First-principles data

Compound & Space group & Functional & Result \\
\hline
monoclinic Sc$_2$CrC$_2$ & C2/m, #12 & r2SCAN meta-GGA & Sc 3d projected DOS at the Fermi level (states/eV per Sc atom) 0.48; Cr 3d projected DOS at the Fermi level (states/eV per Cr atom) 0.62; C 2p projected DOS at the Fermi level (states/eV per C atom) 0.095 \\
Pt6FeZr & P4/mmm, tetragonal & r2SCAN meta-GGA & Zr 4d projected DOS at the Fermi level (states/eV per Zr atom) 0.13; Fe 3d projected DOS at the Fermi level (states/eV per Fe atom) 0.38; Pt 5d projected DOS at the Fermi level (states/eV per Pt atom) 0.52 \\